Calculated properties

[B3LYP-D4/C-PCM] Si(CH₃)(OH)₂–OH + H₃O⁺(aq) (Si–O acid hydrolysis, low-k OSG cluster model), associative pathway, 3 additional explicit waters, etchant concentration 1 mol/L (remark: this method missed its lab check; probably too high, as the hydronium must stay beside the bond): free-energy increase ΔG at 25 °C between the two states identified by ωB97M-V as setting the barrier = 88.4 kJ mol⁻¹